a mean-field microkinetic model on optB88-vdW//rev-vdW-DF2 (worse than guessing on published processes) gives thermal PtSi ALD on PtSi(011) (Si termination, b < a < c) with Pt(acac)2 precursor followed by SiH₂Cl₂ co-reactant (doses: 10 Pa for 2 s then 100 Pa for 10 s, with 5 s purges, acac: acetylacetonate) (remark: this model missed its lab check; the model has no sink for the precursor's carbon, so any that stays limits growth; some by-products' volatility is assumed; saturation is unsure, as dense layers rebuild the surface; no growth of PtSi, with solid SiO2 favoured; that may be false, as this functional puts deposition too far uphill) a net Pt deposition per ALD cycle at 100 °C of 0.00 atoms/nm², a net Si deposition per ALD cycle at 100 °C of 0.00 atoms/nm², a net Pt deposition per ALD cycle at 200 °C of 0.00 atoms/nm², a net Si deposition per ALD cycle at 200 °C of 0.00 atoms/nm², a net Pt deposition per ALD cycle at 400 °C of 0.00 atoms/nm² and a net Si deposition per ALD cycle at 400 °C of 0.00 atoms/nm².